First-principles data

According to DFT (PBE), FeNi (P3m1) has an electronic DOS in a window of about ±0.2 eV centered on the Fermi energy of 0.934 states/eV per atom, a spin polarization near EF of -60.88 %, a max. atomic spin moment ms of 2.545 μ_B, a Drude plasma energy ħω_p averaged over directions of 5.502 eV, an ab-plane unscreened plasma frequency of 5.845 eV and a Drude plasma energy ħω_p along the c axis of 4.742 eV. When Fe0.5Ni0.5 (alloy, Fm-3m) is measured, the ordered moment is 2.54 μB (single crystal, for Fe, 300 K, disordered, neutron scattering). According to DFT (PBE), Rb₂GeSe₃ (C2/m) (ε_[001] = -2.4%, uniaxial) has a directionally averaged hole effective mass (harmonic mean) of 1.437 m₀. According to Stillinger-Weber (force field), HgZnSeTe (R3m) (-3% biaxial strain in the (10-10) plane) has a ΔE vs. the undeformed cell of 14.17 meV atom⁻¹ and a mean in-plane stress (negative in compression) of -2.744 GPa. At the PBE+D3(BJ) level, PtSn₂ (P3̄m1) shows a mass per unit volume of 10.58 g/cm^3, a mean nearest-neighbour distance of 2.715 angstrom, a lattice parameter along the a axis of 3.662 angstrom, a c-axis length of 5.842 angstrom and an average distance from the Sn site to its 3 nearest neighbors of 2.715 angstrom. At the WC level, PtNiGeSi (Pm) shows an electronic DOS in a window of about ±0.2 eV centered on the Fermi energy of 0.357 states/eV per atom. At the TPSS level, CaPbHf₂O₆ (P4/mmm) (remark: doubtful: it includes the strain energy of another functional's geometry) shows an enthalpy of formation of -3.0 eV atom⁻¹. According to DFT (PBEsol), a sheet of Sb3GaSe4Te2 (+0.5% biaxial strain in its plane) (remark: doubtful) has an electron affinity χ of 4.7 eV. At the DFT (PBE) level, MgZnO₂ (R3m) (+1% biaxial strain parallel to (101̄0)) shows a volume per atom of 12 Å^3/atom.